[DFT (PBEsol)] MgFeRhPt (F-43m), Ag substituting for Rh, 1 in 8: substitution energy = 0.83 eV
[DFT (PBEsol)] MgHfPt14 (No. 123): DOS within ~0.4 eV of E_F = 1.077 states/eV per atom
[hybrid DFT (HSE06)] (1 0 0)-oriented Sn2MnTe4 surface (No. 12), 13.5 Å slab (remark: doubtful: it includes the strain energy of another functional's geometry): surface formation energy = 0.21 J/m^2
[DFT (PBEsol)] CsK4CuO2Se (No. 123), Cd incorporated on the Cu sublattice (Cd_Cu), on 1 of 4 sublattice sites (remark: doubtful: the moment doesn't fit the electron count, so bands are partly filled on this k-mesh): net spin magnetisation per cell = 0.750 μB, largest on-site spin moment = 0.067 μB
[DFT (r2SCAN)] Rh3GeBi2 (No. 36): DOS within ~0.4 eV of E_F = 0.506 states/eV per atom
[r2SCAN+D3(BJ)-ATM] fergusonite LuTaO4 (No. 15), P incorporated on the O sublattice (P_O) (3-fold site), on 1 of 16 sublattice sites: substitution energy = 7.99 eV
[r2SCAN+SOC] Mg5PtZn4 (No. 123), neutral Zn vacancy (V_Zn) (8-fold site), supercell size: 40 atoms: DOS within ~0.4 eV of E_F = 0.295 states/eV per atom
[DFT (PBEsol)] MnAu3 (No. 139): lowest q = 0 optical phonon frequency ν_opt (minus sign if imaginary) = 80.40 cm-1